We ran RPBE on molybdenum diffusion along the Σ9 (114)[11̄0] symmetric tilt grain boundary in bcc W (remark: the same calculation in r2SCAN missed its lab check) and found that its energy of the segregated solute minus that at its most stable site in bulk W is -0.18 eV.